First-principles data

formula & case & theory & frequency ν of the softer of the two H vibrations perpendicular to the diffusion path, host held fixed [cm⁻¹] & H vibrational frequency (higher of two transverse modes, frozen lattice) [cm⁻¹] \\
\hline
transition state of hydrogen in-diffusion at the (110) surface of copper & H coverage 1.8 × 10¹⁴ cm⁻², lowest-energy adsorption site ↔ lowest-energy subsurface site no deeper than 2.15 Å & rev-vdW-DF2 & 1330 & 1395 \\
transition state for diffusion of H into the Si-terminated tetragonal MoSi2(112) surface & H coverage 9.7 nm⁻² (8 per cell), least strongly bound atom between its lowest-energy surface and subsurface (depth ≤ 2.15 Å) sites, others stay on the surface & rev-vdW-DF2 & 486 & 1965 \\